Calculated properties

TaAs [P-6m2] / r²SCAN / phonon-limited resistivity at 300 K along the most conductive direction (r2SCAN): 13.54 μΩ-cm / r2SCAN electrical resistivity anisotropy ratio (max/min): 2.68 / Ziman resistivity ρe-ph at T = 77 K (r²SCAN): 3.30 μΩ-cm / r2SCAN phonon-limited TCR at 300 K: 0.37 % per K / Drude relaxation time at 300 K (r2SCAN): 57.6 fs / ħω_p (r²SCAN): 1.91 eV
cubic ZrPd3 [Pm-3m] / r²SCAN / phonon-limited resistivity at 300 K along the most conductive direction (r2SCAN): 17.34 μΩ-cm / r2SCAN electrical resistivity anisotropy ratio (max/min): 1 / Ziman resistivity ρe-ph at T = 77 K (r²SCAN): 2.86 μΩ-cm / r2SCAN phonon-limited TCR at 300 K: 0.36 % per K / Drude relaxation time at 300 K (r2SCAN): 41.0 fs / ħω_p (r²SCAN): 2.62 eV
tetragonal LuPd2Au [I-4m2] / r²SCAN / phonon-limited resistivity at 300 K along the most conductive direction (r2SCAN): 6.23 μΩ-cm / r2SCAN electrical resistivity anisotropy ratio (max/min): 1.23 / Ziman resistivity ρe-ph at T = 77 K (r²SCAN): 1.36 μΩ-cm / r2SCAN phonon-limited TCR at 300 K: 0.349 % per K / τ_Drude(300 K): 28.7 fs / ħω_p (r²SCAN): 4.89 eV
MgPd2In [Fm-3m] / r²SCAN / phonon-limited resistivity at 300 K along the most conductive direction (r2SCAN): 6.18 μΩ-cm / r2SCAN electrical resistivity anisotropy ratio (max/min): 1 / Ziman resistivity ρe-ph at T = 77 K (r²SCAN): 1.27 μΩ-cm / r2SCAN phonon-limited TCR at 300 K: 0.346 % per K / Drude relaxation time at 300 K (r2SCAN): 12.4 fs / ħω_p (r²SCAN): 8.00 eV
Lu2CdZn [Fm-3m] / r²SCAN / phonon-limited resistivity at 300 K along the most conductive direction (r2SCAN): 17.65 μΩ-cm / r2SCAN electrical resistivity anisotropy ratio (max/min): 1 / electron-phonon resistivity at 77 K in the Ziman approximation: 3.50 μΩ-cm / r2SCAN phonon-limited TCR at 300 K: 0.35 % per K / Drude relaxation time at 300 K (r2SCAN): 10.6 fs / ħω_p (r²SCAN): 5.11 eV
YbGa3 [P63/mmc] / r²SCAN / phonon-limited resistivity at 300 K along the most conductive direction (r2SCAN): 17.48 μΩ-cm / r2SCAN electrical resistivity anisotropy ratio (max/min): 1.52 / electron-phonon resistivity at 77 K in the Ziman approximation: 4.45 μΩ-cm / r2SCAN phonon-limited TCR at 300 K: 0.348 % per K / Drude relaxation time at 300 K (r2SCAN): 8.6 fs / ħω_p (r²SCAN): 5.01 eV
orthorhombic BaIn2 [Imma] / r²SCAN / phonon-limited resistivity at 300 K along the most conductive direction (r2SCAN): 30.86 μΩ-cm / r2SCAN electrical resistivity anisotropy ratio (max/min): 2.23 / Ziman resistivity ρe-ph at T = 77 K (r²SCAN): 9.60 μΩ-cm / r2SCAN phonon-limited TCR at 300 K: 0.343 % per K / Drude relaxation time at 300 K (r2SCAN): 23.2 fs / ħω_p (r²SCAN): 2.16 eV
PdRhO2 [R-3m] / r²SCAN / phonon-limited resistivity at 300 K along the most conductive direction (r2SCAN): 9.02 μΩ-cm
cubic LiRh2Al [Fm-3m] / r²SCAN / phonon-limited resistivity at 300 K along the most conductive direction (r2SCAN): 5.05 μΩ-cm / r2SCAN electrical resistivity anisotropy ratio (max/min): 1 / Ziman resistivity ρe-ph at T = 77 K (r²SCAN): 0.77 μΩ-cm / r2SCAN phonon-limited TCR at 300 K: 0.37 % per K / Drude relaxation time at 300 K (r2SCAN): 16.0 fs / ħω_p (r²SCAN): 7.78 eV
Pd2CuZn [P4/mmm] / r²SCAN / phonon-limited resistivity at 300 K along the most conductive direction (r2SCAN): 3.31 μΩ-cm
tetragonal KCo2P2 [I4/mmm] / r²SCAN / phonon-limited resistivity at 300 K along the most conductive direction (r2SCAN): 12.13 μΩ-cm / r2SCAN electrical resistivity anisotropy ratio (max/min): 18.61 / electron-phonon resistivity at 77 K in the Ziman approximation: 1.80 μΩ-cm / r2SCAN phonon-limited TCR at 300 K: 0.401 % per K / Drude relaxation time at 300 K (r2SCAN): 25.0 fs / ħω_p (r²SCAN): 3.32 eV
orthorhombic LaCu3Ga2 [Cmmm] / r²SCAN / phonon-limited resistivity at 300 K along the most conductive direction (r2SCAN): 13.90 μΩ-cm / r2SCAN electrical resistivity anisotropy ratio (max/min): 1.49 / Ziman resistivity ρe-ph at T = 77 K (r²SCAN): 3.02 μΩ-cm / r2SCAN phonon-limited TCR at 300 K: 0.352 % per K / Drude relaxation time at 300 K (r2SCAN): 10.1 fs / ħω_p (r²SCAN): 5.38 eV